Computed values

Compound, Space group, Case, Method, Remark, Result, observed
MgHfZn11, P-1, "Cd substituting for Zn (site 5 of 7), 1 in 22", MS-PBEl, doubtful: it includes the strain energy of another functional's geometry, ΔE_sub 0.4 eV, -
Sc2Mn2Ga2C, "C2/m, monoclinic", "(010) facet, 6.6 Å film", DFT-HSE06, doubtful: it includes the strain energy of another functional's geometry, surface energy per unit area 0.4 J m-2, -
CrAuSe4, "P2/m, monoclinic", -, PBEsol+DMFT, -, maximum PM-phase persistent d-shell moment 3.242 μ_B; largest instantaneous d-shell magnetic moment 3.458 μ_B, -
Y4CN, "Imma, orthorhombic", "(110) facet, 10.0 Å film", DFT-r2SCAN, -, mean nearest-neighbor separation 2.389 angstrom; film thickness t from the outermost nuclear positions 7.737 angstrom; shortest nearest-neighbor distance 2.345 angstrom, -
orthorhombic magnesium germanium nitride, "Pna21, orthorhombic", "point defect Bi_Mg, 12.5% Bi", DFT-PBEsol, -, total spin magnetic moment of the cell 1 μ_B; largest local spin magnetic moment μ_spin 0.169 μ_B, -
Cu2NbVO6, "R3, rhombohedral", -, DFT-HSE06, -, volume per atom 11 Å^3/atom, -
CaCuO2, "Cmcm, orthorhombic", "(001) facet, 7.7 Å film", DFT-HSE06, -, calculated band gap 1.1 eV, bulk CaCuO2 (P4/mmm): band gap = 1.5 eV
chalcopyrite magnesium germanium arsenide, -, -, DFT-HSE06, -, cell length a 5.955 angstrom; unit cell dimension c 11.11 angstrom; calculated density 4.162 g cm⁻³; mean nearest-neighbor separation 2.480 angstrom; mean As–neighbor distance (4 nearest neighbors) 2.525 angstrom, -
SrYAgSe3, "Cmcm, orthorhombic", "point defect S_Se (5-fold site), 1 in 18", DFT-r2SCAN, -, ΔE_sub -0.2 eV, -
LaAuAl, "Imm2, orthorhombic", -, DFT-r2SCAN, -, volume per atom 24 Å^3/atom, -
IrNiSi, F-43m, "Zn substituting for Si, 1 in 8", DFT-r2SCAN, -, DOS within ~0.4 eV of EF 0.485 states/eV per atom, -
Ba2Pd3AgIn4, C222, -, DFT-HSE06, -, DOS within ~0.4 eV of EF 0.485 states/eV per atom, -